At the PBE0-D3(BJ)/SMD//B3LYP-D4 level, acid hydrolysis of the Ga–O bond in the Ga2O3 cluster model Ga(OH)2(H2O)-OGa(OH)2(H2O) by aqueous H3O⁺ (1 M etchant, +3 explicit H2O, hydrolytic cleavage) (remark: this method missed its lab check; includes the metal's uptake of water; the metal may hold too few waters; forms with a further bridge, which can be much lower, were left out) shows a Gibbs free energy of the reactant complex relative to the separated reactants at 25 °C of -13.4 kJ/mol, a Gibbs free energy of activation for Ga–O bond cleavage at 25 °C relative to the separated reactants of 16.4 kJ/mol and a G_rel of the product complex (25 °C, reference: infinitely separated reactants) of -11.1 kJ/mol.
According to r²SCAN-D4/SMD//B3LYP-D4, the H3PO4-promoted aqueous-phase hydrolysis of the B-O linkage in the B(OH)2-OB(OH)2 cluster representing B2O3 (microsolvated by 3 extra waters, 1 mol/L etchant, associative route) (remark: this method missed its lab check) has a Gibbs free energy of the reactant complex relative to the separated reactants at 25 °C of 9.1 kJ/mol, a G_rel of the 1st TS (forming B–O bond, 25 °C, zero at separated reactants) of 38.5 kJ/mol, a G(adduct intermediate) − G(separated reactants) at 25 °C of 25.5 kJ/mol, a Gibbs energy change from the separated reactants to transition state 2 (B–O bond scission accompanied by 2 hydrogen transfers) at 25 °C of 28.2 kJ/mol and a G_rel of the product complex (25 °C, reference: infinitely separated reactants) of 4.4 kJ/mol.
At the DLPNO-CCSD(T)/CBS//B3LYP-D4 plus ωB97M-V/SMD solvation level, the aqueous cleavage of the Si-Sb bond of SiH2(OH)-SbH2 (a cluster model of antimony-doped silicon) by HF (microsolvated by 3 extra waters, 1 mol/L etchant, associative route) (remark: this method missed its lab check) shows a Gibbs free energy of the reactant complex relative to the separated reactants at 25 °C of 24.7 kJ/mol, a relative Gibbs free energy of TS1 (Si-F bond forming and 2 H transfers, 25 °C, separated reactants set to zero) of 70.6 kJ/mol, a Gibbs free energy of the first intermediate (adduct) relative to the separated reactants at 25 °C of 53.9 kJ/mol, a ΔG of the second intermediate vs. separated reactants (bond broken, new group bound to the center, 25 °C) of 32.8 kJ/mol and a G_rel of the product complex (25 °C, reference: infinitely separated reactants) of -69.5 kJ/mol.
At the LC-ωPBE-D3(BJ)/SMD//B3LYP-D4 level, the aqueous cleavage of the Si-O bond of Si(OH)-O at a corner of the cube Si8O12, whose other corners bear H (a cluster model of SiO2) by HF (microsolvated by 3 extra waters, 1 mol/L etchant, associative route) (remark: this method missed its lab check) shows a Gibbs free energy of the reactant complex relative to the separated reactants at 25 °C of 18.4 kJ/mol, a G(adduct intermediate) − G(separated reactants) at 25 °C of 24.4 kJ/mol, a ΔG(separated reactants → TS2) for Si–O bond cleavage with transfer of hydrogen at 25 °C of 62.0 kJ/mol and a G_rel of the product complex (25 °C, reference: infinitely separated reactants) of 16.4 kJ/mol.
According to r²SCAN-D4/SMD//B3LYP-D4, the wet-etch step in which HF in water breaks the Ge-Sn bond of the GeSn cluster model GeF3-SnH3 (microsolvated by 3 extra waters, 1 mol/L etchant, associative route) (remark: this method missed its lab check) has a Gibbs free energy of the reactant complex relative to the separated reactants at 25 °C of 31.0 kJ/mol, a Gibbs free energy of the first intermediate (adduct) relative to the separated reactants at 25 °C of 26.9 kJ/mol, a Gibbs free energy of TS2 (Ge–F bond formation with H transfer) relative to the separated reactants at 25 °C of 61.7 kJ/mol, a ΔG of the second intermediate vs. separated reactants (adduct, 25 °C) of 41.2 kJ/mol, a G(TS3, Ge-Sn breaking) − ΣG(isolated reactants) at 25 °C of 158.7 kJ/mol and a ΔG(INT3) vs. separated reactants (bond broken, new group on the center, 25 °C) of 145.3 kJ/mol.
According to ωB97M-V/SMD//B3LYP-D4, the Si–Si cleavage step in silicon wet etching by aqueous HF2⁻ with NH4⁺ (cluster model SiH(SiH3)2-SiH3) (1 M pre-complexed etchant, +3 explicit H2O, associative route) (remark: this method missed its lab check) has a Gibbs free energy of the reactant complex relative to the separated reactants at 25 °C of 27.2 kJ/mol, a G_rel of the 1st TS (forming Si–F bond, 25 °C, zero at separated reactants) of 85.9 kJ/mol, a G(adduct intermediate) − G(separated reactants) at 25 °C of 73.2 kJ/mol, a second transition-state free energy at 25 °C for silicon–silicon bond cleavage with 2 hydrogen transfers, referenced to infinitely separated reactants of 122.9 kJ/mol and a G_rel of the product complex (25 °C, reference: infinitely separated reactants) of -46.8 kJ/mol.
At the ωB97M-V/SMD//B3LYP-D4 level, the aqueous cleavage of the Si-O bond of SiH3-OSiH3 (a cluster model of hydrogen silsesquioxane) by H3PO4 (3 further explicit waters, etchant at 1 mol/L, direct path with no adduct) (remark: this method missed its lab check) shows a Gibbs free energy of the reactant complex relative to the separated reactants at 25 °C of 32.7 kJ/mol, a relative free energy of the TS (Si-O formation, Si-O cleavage and 3 H transfers, separated reactants = 0, 25 °C) of 62.3 kJ/mol and a G_rel of the product complex (25 °C, reference: infinitely separated reactants) of 27.0 kJ/mol.
According to ωB97M-V/SMD//B3LYP-D4, the hydrolysis in liquid water of the Si–C linkage of a Si(OH)F2-CH3 cluster representing a low-dielectric-constant organosilicate (3 additional explicit water molecules, pure water, associative mechanism) (remark: this method missed its lab check) has a Gibbs free energy of the reactant complex relative to the separated reactants at 25 °C of 17.3 kJ/mol, a G_rel of the 1st TS (forming Si–O bond, 25 °C, zero at separated reactants) of 42.3 kJ/mol, a G(adduct intermediate) − G(separated reactants) at 25 °C of 39.6 kJ/mol, a free energy of the second transition state (Si–C bond breaking, 2 hydrogen transfers) with respect to the isolated reactants at 25 °C of 164.6 kJ/mol and a G_rel of the product complex (25 °C, reference: infinitely separated reactants) of -72.3 kJ/mol.